Simulation summary

Compound & Symmetry & System & Functional & Formation energy from the elements [eV/atom] \\
\hline
Bi16Te23 & C2/m, monoclinic & - & DFT (PBEsol) & -0.17 \\
TaW2Co2NiB3 & P21/c & - & r2SCAN meta-GGA & -0.46 \\
MgMo9Zn7Al18Ge & P1 & - & r2SCAN meta-GGA & -0.12 \\
Ti6Nb2N8Te & Cmmm & no spin & r2SCAN meta-GGA & -1.57 \\
NaZr6Ni3As7 & P-6m2 & - & r2SCAN meta-GGA & -1.06 \\
Mg3Hg4Cd8SnS16 & P-4m2 & - & HSEsol & -0.73 \\
LuHfO3Br & P21/c & - & r2SCAN meta-GGA & -3.44 \\
B2 ScCu & - & no spin & r2SCAN meta-GGA & -0.27 \\